| formula | case | functional | remark | result |
|---|---|---|---|---|
| gaseous SiMe2(NH2)2⁺ | doublet, cation of: diaminodimethylsilane | ωB97X-D3(BJ) | - | zero-point energy 3.445 eV |
| gaseous SiH2BrI | name: bromoiodosilane | ωB97X-D3(BJ) | - | zero-point energy 0.531 eV; lowest harmonic wavenumber 103 cm-1; highest harmonic wavenumber 2308 cm-1 |
| gaseous TaHCl3 | name: trichlorohydridotantalum | ωB97X-D3(BJ) | - | zero-point energy 0.273 eV; lowest harmonic wavenumber 85 cm-1; highest harmonic wavenumber 1968 cm-1 |
| gaseous Rh(allyl)(CO)3⁻ | doublet, rearranged, anion of: (allyl)tricarbonylrhodium | ωB97X-D3(BJ) | - | zero-point energy 2.492 eV |
| gaseous GeF4(OH2)⁻ | doublet, in loosely held pieces, anion of: aquatetrafluorogermanium | ωB97X-D3(BJ) | - | zero-point energy 0.882 eV; lowest harmonic wavenumber 20 cm-1; highest harmonic wavenumber 3841 cm-1 |
| gaseous GaMe2(NEt2) | name: (diethylamido)dimethylgallium | ωB97X-D3(BJ) | - | zero-point energy 5.760 eV |
| gaseous NiCl2(NCMe)⁺ | doublet, cation of: (acetonitrile)dichloronickel | ωB97X-D3(BJ) | - | zero-point energy 1.352 eV |
| gaseous RhMe(CO)4⁺ | doublet, cation of: tetracarbonyl(methyl)rhodium | ωB97X-D3(BJ) | - | zero-point energy 1.887 eV |
| gaseous Te(OEt)2 | name: diethoxotellurium | ωB97X-D3(BJ) | - | zero-point energy 3.857 eV |
| gaseous PtCl(CO)⁺ | singlet, cation of: carbonylchloroplatinum | ωB97X-D3(BJ) | - | zero-point energy 0.260 eV |
| gaseous AlMe2(OtBu)⁺ | doublet, cation of: (tert-butoxo)dimethylaluminium | ωB97X-D3(BJ) | - | zero-point energy 5.346 eV |
| gaseous AlMe2(OH)⁻ | doublet, anion of: hydroxodimethylaluminium | ωB97X-D3(BJ) | the ion is at best metastable | zero-point energy 2.258 eV |
| gaseous Sb(NH2)2⁺ | singlet, cation of: diamidoantimony | ωB97X-D3(BJ) | - | zero-point energy 1.414 eV; lowest harmonic wavenumber 241 cm-1; highest harmonic wavenumber 3679 cm-1 |
| gaseous HfF3(NH2)⁺ | doublet, cation of: amidotrifluorohafnium | ωB97X-D3(BJ) | - | zero-point energy 0.805 eV; lowest harmonic wavenumber 52 cm-1; highest harmonic wavenumber 3506 cm-1 |
| gaseous SiCl3(NHtBu)⁺ | doublet, cation of: (tert-butylamino)trichlorosilane | ωB97X-D3(BJ) | - | zero-point energy 3.937 eV |
| gaseous SH(NMe2) | name: (dimethylamido)hydridosulfur | ωB97X-D3(BJ) | - | zero-point energy 2.517 eV |